Calculated properties

| formula | symmetry | system | method | remark | result | experimental value |
|---|---|---|---|---|---|---|
| MgZr$_8$(301) surface | I4/mmm | - | r2SCAN | - | surface energy 1.56 J/m2 | - |
| Ta$_2$W$_2$O$_{11}$ | R-3m | bromine substitutional on oxygen | r²SCAN+rVV10, against HSE06's band edges | - | defect's donor level, below the conduction-band bottom 0.72 eV; defect's deepest level, from the nearer band edge 0.72 eV | - |
| Rb2PbO2 | P-1 | start: r²SCAN | G0W0 from r²SCAN | - | least direct gap by G0W0 from r2SCAN 3.50 eV; excess of the least direct gap over the band gap by G0W0 from r2SCAN 0.00 eV | - |
| NaTl$_3$Se$_4$(110) surface | P4/mcc | - | DD-RSH-CAM, as a correction to r²SCAN+rVV10 | about 1.3 eV more on a face of like energy | ionisation energy by DD-RSH-CAM 4.99 eV; electron affinity by DD-RSH-CAM 3.36 eV | - |
| chalcopyrite AgInSe2 | I-42d | no spin | r²SCAN+rVV10 | - | energy of formation -0.50 eV/atom | AgInSe2 (I-42d): formation enthalpy = -241.8 kJ/mol |
| Y$_2$SiTe | R-3m | - | r2SCAN | - | net moment 0.00 μB/atom | - |
| Cs$_3$Ag$_2$F$_6$ | C2/c | - | HSE06+D3 | the magnetic order is undecided | net moment 0.09 μB/atom | - |
| Ta$_2$Ni$_7$(001) surface | C2/m | spin-restricted | r2SCAN | - | surface energy 2.67 J/m2 | - |
| β-tin selenide | - | - | r2SCAN | - | distance from the electrons' edge to the other spin's 0.00 eV; electrons' distance to the next band at their edge 3.27 eV; holes' least distance to the next band, among the states near their edge 0.98 eV; hole mass in the lightest direction 0.07 mₑ; hole mass in the heaviest direction 0.47 mₑ; distance from the holes' edge to the other spin's 0.00 eV | SnSe (orthorhombic, Pnma): hole mass = 0.15 m_e (density-of-states) |
| Zn$_5$Te$_4$Se | P3m1 | interstitial aluminum atom | r²SCAN+rVV10 | with one Zn atom pushed out of its site, may include the filling of a band, with the framework broken | binding energy of one added Al atom -2.78 eV | - |
| La3VO6 | Cmc21 | - | r2SCAN | - | energy of formation -3.42 eV/atom | - |
| ZrNb$_3$N$_4$ | P-6m2 | neutral nitrogen vacancy defect | r2SCAN | - | change of the net moment by a vacancy 0.00 μB | - |